Computed values

Ti8NiIn3B12 [P-3] by DFT (r2SCAN) => volume per atom 11.0 Å3/atom
AgCuZnGeS4 [I-4, #82], (110) surface plane, slab: large by the study of adsorption in HSE06+D4 (starting from r2SCAN's structures) => E_ads of CO (HSE06+D4) -0.79 eV
Al6F19 [P1, #1] by DFT (r2SCAN) => volume per atom 11.3 Å3/atom
SmScSeS2 [Pna2_1, #33], (110) surface plane by DFT (r2SCAN) => γ_surf 0.74 J m⁻²
Cu2Th3S7 [P63] by DFT (r2SCAN) => ΔE_f -1.82 eV per atom
Zr3Zn2Si3 [Pmma] by DFT (r2SCAN) => G-modulus 70 GPa, modulus of elasticity 177 GPa
Sr2NiBON [P4/nmm, #129] by r2SCAN+rVV10 => calculated band-gap energy 0.00 eV
Lu15In4HfN20 [R3m, #160], compare: mixture by LDA against the same mixture relaxed again => formation energy with respect to competing phases (LDA) 36 meV atom⁻¹
SmPt2Ge2 [P4/nmm, #129] by DFT (r2SCAN) => density 12.17 g/cm³, formation energy ΔE_cp relative to the most competing phases 13 meV atom⁻¹, total DOS at the Fermi energy 0.49 per eV per atom
γ-Bi2Sn2O7 by hybrid DFT (HSE06) => net magnetic moment μ 0.00 Bohr magnetons per atom
LiHf2N3 [C2/m, #12] by DFT (r2SCAN) => compression modulus 192 GPa
Sb2Si2O7 [P-1, #2] by DFT (r2SCAN) => high-frequency dielectric constant 3.40, wavenumber of the lowest optical phonon at the Γ point 68 1/cm, highest phonon frequency at Γ with the non-analytical term correction 1173 1/cm
AgZnAsO4 [P6_3, #173] by DFT (r2SCAN) => volume per atom 14.1 Å3/atom
Tl4UO5 [I4/m, #87], point defect N(O) by the study of a defect (r2SCAN, against HSE06's band edges) => defect formation energy E_f (E_F at midgap, most favorable chemical potentials) 2.93 eV
Ti2CuZnGe2 [Pmn2_1, #31], (103) surface plane by DFT (r2SCAN) => γ_surf 1.49 J m⁻²
Sr3SnO [P6_3/mmc, #194] by hybrid DFT (HSE06) => calculated band-gap energy 1.17 eV
CaUO4 [R-3m, #166], point defect Na(Ca) by the study of a defect (r2SCAN, against HSE06's band edges) => defect formation energy E_f (E_F at midgap, most favorable chemical potentials) 0.69 eV
NbAg2 [Cmme, #67] by DFT (r2SCAN) => calculated band-gap energy 0.00 eV
BaLa2ZnTeSe4 [I4/mcm] by r2SCAN+rVV10 => ΔE_f -1.92 eV per atom
RuIr2Zn9 [P6_3/mmc, #194], (10-10) surface plane by DFT (r2SCAN) => work function Φ 4.63 eV
La8Ga16O35Se [C2] by r2SCANh => ΔE_f -2.58 eV per atom
Th3ZrNi4 [Pmm2, #25] by DFT (r2SCAN) => density 10.54 g/cm³, formation energy ΔE_cp relative to the most competing phases 28 meV atom⁻¹, cohesive energy 5.64 eV per atom, total DOS at the Fermi energy 0.71 per eV per atom
Hf6Mn7Cd8 [P-1, #2] by DFT (r2SCAN) => G-modulus 43 GPa, modulus of elasticity 109 GPa
RbMo2O4F5 [Pnma] by HSE06+D3 => ΔE_f -2.35 eV per atom